First-principles data

Crystal; Space group; measured; Theory; Heat of formation [eV atom⁻¹]
Mg2FeH6; Fm-3m; formation enthalpy = -247.2 kJ/mol; HSEsol; -0.4
Co6Gd12Pb; Im-3; -; DFT-r2SCAN; -0.1
MgTe3Zn2; Cc; -; r2SCAN+rVV10; -0.7
Bi2CuTi4; I4/mcm; -; DFT-r2SCAN; -0.2
Fe2Mn13; P-1; -; DFT-r2SCAN; 0.0
BiIn2Se; I4_1/amd; -; r2SCAN+rVV10; -0.3
In2NdRh; Cmcm; -; DFT-PBEsol; -0.6
CsK2O6PrSb2; P-3; -; r2SCAN+rVV10; -2.1
AgGaSeS; Cc; -; DFT-r2SCAN; -0.6
CaPdGe3; I4mm; -; DFT-r2SCAN; -0.5
C2TiV2; R-3m; -; DFT-r2SCAN; -0.7
InSe3Si; P-31m; -; DFT-HSE06; -0.6
AlCu4La; Cmmm; -; DFT-r2SCAN; -0.3
MoV3W; C2/m; -; DFT-r2SCAN; -0.1
Mo2NbO6; P4_2/mnm; -; DFT-r2SCAN; -2.3
Br8Ca3K2; C2/m; -; r2SCAN+rVV10; -2.2
Sr2Ga2O5; Pbca; -; DFT-r2SCAN; -2.6
Cl3InMg; P6_3/mmc; -; r2SCAN+rVV10; -1.7
CoAsS; Pca21; -; DFT-r2SCAN; -0.5
Ag2CaSe2; P-3m1; -; DFT-r2SCAN; -1.0
AlFO3Sr2; P4/nmm; -; DFT-r2SCAN; -3.4
ErPTi; P4/nmm; -; DFT-r2SCAN; -1.2
CaTe4Y2; P2/m; -; DFT-r2SCAN; -1.8
AsTe; Fm-3m; -; r2SCAN+rVV10; 0.1